HSEsol gives NbScSr2O6 (P4/mcc) a computed bandgap of 4.23 eV.